Crystal; Space group; Theory; Result
osmium aluminum silicide (Os₃AlSi₂); P4/mmm; DFT-r2SCAN; "interband ε2 (3 eV) 10; interband ε2 (5 eV) 9.8"
La-Mg-Ag compound La₂Mg₁₂Ag₇; P-6; DFT-r2SCAN; resistivity times mean free path along worst axis 22.9 ×10⁻¹⁶ Ω m²
barium strontium bismuth oxide (Ba₃SrBiO₆); R-3; DFT-r2SCAN; "electrons per atom (filled shells, Ba 5p) 5.9; band centre from the valence band top (filled shells, Ba 5p) -12.24 eV; electrons per atom (filled shells, Bi 6s) 1.4; band centre from the valence band top (filled shells, Bi 6s) -9.56 eV; electrons per atom (filled shells, Bi 6p) 1.3; band centre from the valence band top (filled shells, Bi 6p) -4.32 eV"
Ca2PtAu; P21/m; DFT-r2SCAN; "absorption of a small sphere in water (400 to 700 nm) 17 μm²/μm³; absorption of a small sphere in water (700 to 1350 nm) 11 μm²/μm³"
K₂NaPO₄; I-4; DFT-HSE06; "calculated least direct gap 6.03 eV; calculated band gap with spin-orbit coupling 5.92 eV"
LaMgAuGa2; Imm2; DFT-r2SCAN; "unscreened plasma energy of free electrons 4.41 eV; least unscreened plasma energy over polarisations 4.04 eV; lowest plasmon 12.55 eV; plasmonic quality −ε1/ε2 at 633 nm 0.13; sunlight absorbed by an opaque piece 42 %; daylight through a 10 nm film 22 %"
Y-Cu-Au-Ga compound Y₂CuAu₃Ga₄; P-4m2; DFT-r2SCAN; "plasma frequency 5.56 eV; rms Fermi velocity 7.30 ×10⁵ m/s; resistivity times mean free path 12.3 ×10⁻¹⁶ Ω m²; lowest plasma frequency 5.12 eV; highest plasma frequency 5.77 eV; resistivity times mean free path along best axis 11.1 ×10⁻¹⁶ Ω m²"
PuSn2Sb; P4/mmm; r2SCAN+rVV10; "mean Bader basin volume (Pu) 22.0 Å³; mean Bader basin volume (Sn) 25.6 Å³; mean Bader basin volume (Sb) 28.1 Å³"